First-principles data

LAK on r2SCAN geometries run on low-density a-InGaZnO4 model with ρ = 4.75 g·cm⁻³, O atom (bonded to 3 In and 1 Ga; 3.05 Å from the defect) at interstitial H (charge -1; as a hydroxyl; nearest metals Ga at 2.4 Å, Zn at 2.5 Å, In at 2.5 Å, Zn at 3.0 Å and In at 3.0 Å) (remark: such values missed their lab check; a learned potential made the glass; it may ionize in a larger cell; metals trap two of the electrons, and in HSE06 such forms are almost never as stable as charge +1) finished: nuclear quadrupole coupling constant C_Q of ¹⁷O = -2.88 MHz
harmonic transition-state theory on rev-vdW-DF2 run on reaction Ru(EtCp)(dmpd)* → Ru(cyclo[C(CHCH3)CHCHCHCH])(dmpd)* + H* on Ru(0001) precovered with 1.3 dmpd per nm², 1.59 nm² cell, dmpd: 2,4-dimethylpentadienyl (remark: this method missed its lab check on clean surfaces' barriers; may be too fast, as any rise to the separated fragments isn't counted) finished: base-10 logarithm of the forward reaction rate constant in s⁻¹ at 200 °C = 8.5, base-10 logarithm of the forward reaction rate constant in s⁻¹ at 300 °C = 9.3, base-10 logarithm of the forward reaction rate constant in s⁻¹ at 400 °C = 9.8
r2SCAN meta-GGA run on WSi2 in I4/mmm, free-standing 1.65 nm diameter [110] nanowire, 72 atoms per repeat, as W24Si48 (remark: magnetic here, unlike the bulk, perhaps spuriously; functionals differ widely on its moments; its moments gain little, and may vanish with more k-points) finished: maximum atomic magnetic moment = 0.28 Bohr magnetons, min. on-site moment μ_min (negative if antiparallel to μ_max) = -0.01 Bohr magnetons, signed sum of atomic magnetic moments in the 72-atom cell = 1.20 Bohr magnetons
PW6B95-D3(BJ)//ωB97X-D3(BJ) run on reactant complex of the gas-phase reaction Mo(MeCp)(CO)(NO) + Si(OH)(NH2)3 → MoH(OSi(NH2)3)(MeCp)(CO)(NO), singlet; second reactant: a molecular model of a silanol on nitride; surface modeled: silicon nitride (remark: not checked against measurements) finished: H_rel (298 K, separated reactants as zero) = -155.5 kJ/mol
r2SCAN meta-GGA run on a-InZnO (In:Zn = 1:5), Zn atom (bonded to 4 O; 3.40 Å from the defect) at an O vacancy holding one H (charge -1; as H on metal; the missing O was bonded to 1 In and 3 Zn; nearest metals Zn at 1.8 Å, Zn at 2.2 Å, In at 2.3 Å, Zn at 2.5 Å and Zn at 3.1 Å) (remark: not checked against measurements; a learned potential made the glass; it may ionize in a larger cell; metals trap two of the electrons, and in HSE06 such forms are almost never as stable as charge +1; without the cell's charged background, about 0.2 eV higher per unit of positive charge; with the core hole its sign may differ) finished: initial-state Zn 1s core-level shift (CLS) from the mean Zn binding energy in the defect-free film = -0.45 eV, initial-state Zn 1s core-level binding energy shift relative to the same atom in the defect-free structure = -0.18 eV
r2SCAN+rVV10//rev-vdW-DF2 run on reaction Mo((CH3)3CN)2(C2H5)Cl* + H* → Mo((CH3)3CN)2Cl* + C2H6* on Mo(110) (remark: the same calculation in rev-vdW-DF2 missed its lab check; a bond is so stretched that an adsorbate may be little more than its pieces; the barrier may be far too high, as the path may not begin at the reactant's lowest pose) finished: activation energy Ea (reference: reactants adsorbed separately) = 1.16 eV
r2SCAN + a Boltzmann size-effect model run on CaCu5-type YCu5, Fuchs–Sondheimer p = 0, no grain-boundary scattering, averaged over orientations (remark: not checked against measurements; its bulk resistivity comes from a calculation that missed its lab check) finished: 295 K resistivity of a square nanowire, 5 nm × 5 nm cross-section = 32.3 μΩ·cm, 295 K resistivity of a square nanowire, 10 nm × 10 nm cross-section = 20.8 μΩ·cm, 295 K resistivity of a square nanowire, 20 nm × 20 nm cross-section = 15.0 μΩ·cm, 295 K resistivity of a square nanowire, 50 nm × 50 nm cross-section = 11.7 μΩ·cm
HSE06 hybrid DFT run on ZnTe in F-43m, Y on Zn's site finished: closest yttrium–zinc distance, charge state -1 = 2.81 angstrom, off-center displacement of Y (charge state -1) = 0.33 angstrom
rev-vdW-DF2 run on Co_2/Ge(100)-p(2×2), clean, asymmetric dimers, best structure found, including reacted configurations (remark: the same calculation in r2SCAN+rVV10 missed its lab check; an atom lies within the surface; it reacts with the surface, and a lower structure may well be missing) finished: per-atom dissociation energy of the supported cluster into isolated adatoms = 0.52 eV, E_f/atom, referenced to the bulk metal = 0.48 eV, binding energy per atom relative to free atoms (positive = bound) = 4.69 eV
r2SCAN on PBEsol geometries run on Rh in Fm-3m, interstitial He at the 1/2⟨110⟩ 60° dislocation, Burgers vector 1/2⟨110⟩, line along ⟨110⟩, glide plane (111), one defect per 8.0 Å of line (remark: this method missed its lab check in other metals) finished: dislocation binding energy Eb (Eb > 0 means attraction) = 1.70 eV
optB88-vdW//rev-vdW-DF2 run on bond scission in CH3CH* yielding CH3C* + H* on Si-terminated HfSi(210) (axes chosen so that b < c < a) (remark: not checked against measurements) finished: ΔEr (each adsorbed species calculated separately) = 0.40 eV
PBE0-D3(BJ) on r2SCAN+rVV10 geometries run on LaAlO3 in non-crystalline form, reaction La-O + NH3 → La-NH2 + H-O of one molecule with one La-O bond, one representative site: d(La–O) = 2.59 Å, attacked La neighbors 7 O, leaving O neighbors 1 Al + 3 La, ∠La–O–X = 92°, 99°, 102° from this bond (remark: a learned potential made the glass) finished: calculated E_LUMO − E_HOMO at Γ for the starting cell without the molecule = 6.04 eV, calculated band gap Eg of the simulation cell (Γ point, pre-reactive complex) = 6.14 eV, calculated HOMO–LUMO gap of the product cell at Γ = 6.03 eV